Calculated properties

Compound; System; Theory; Remark; Energy of the transition state relative to the gas-phase reactant [eV]
O2* → 2 O* on hfac-precovered Rh(111) (1.3 hfac nm⁻²); 1.57 nm² cell, hfac: hexafluoroacetylacetonate; RPBE//rev-vdW-DF2; any barrier to entering the layer is left out; -0.76